{"compound": "orthorhombic iron difluoride", "space_group": "Pbca", "method": "derived from harmonic phonons (r2SCAN+U, with PBEsol+U's Born charges)", "harmonic volumetric phonon heat capacity ρc_v at 298 K calculated with r²SCAN+U [MJ/(m³·K)]": 3.18}
{"compound": "orthorhombic lanthanum bismuth tantalum oxide (LaBi2TaO7)", "space_group": "Imma", "method": "r2SCAN", "volumetric mass density [g/cc]": 8.57, "ΔE vs. competing phases [meV atom⁻¹]": 80, "atomization energy per atom [eV/atom]": 5.73}
{"compound": "monoclinic sodium bismuth tin telluride (NaBiSn2Te4)", "space_group": "C2/m", "method": "r2SCAN", "E_f [eV/atom]": -0.45}
{"compound": "tetragonal intermetallic Li2InPb2", "space_group": "I4/mmm", "method": "r2SCAN", "volumetric mass density [g/cc]": 7.81, "ΔE vs. competing phases [meV atom⁻¹]": 62, "atomization energy per atom [eV/atom]": 2.46, "density of states at the Fermi energy [per eV per atom]": 0.34}